Computed values

Ge3Si4 (space group Cm), neutral Si-on-Ge antisite (site 3 of 6), 42-atom cell, Si-rich / GGA-PBEsol (remark: doubtful: it includes the strain energy of another functional's geometry) / formation energy 0.0 eV
Mg3SiGe2N6 (space group P31m, No. 157) / PET-OMAD-S (machine-learned potential) / VRH shear modulus G 77.89 GPa / Hill Young's modulus EH 197.8 GPa / highest phonon frequency at q = 0 for the cell used in the calculation 990.8 cm^-1 / ΔH_mix relative to MgGeN2 (P3m1) and MgSiN2 (P3m1) -5.591 meV/atom
CsVF4 (space group P-62m) / GGA-PBEsol / calculated E_gap 0.0 eV
alpha-cristobalite silicon dioxide, (001)-oriented surface, 8.9 Å thick film / HSE / VBM depth below vacuum 9.4 eV [experiment: SiO2 (amorphous): ionisation energy = 9.4 eV]